DFT results

* Ga4 Sc1 Ti2 (1 0 1) surface in I4/mmm, no. 139, 16.6 Å film: r2SCAN+SOC workfunction 4.54 eV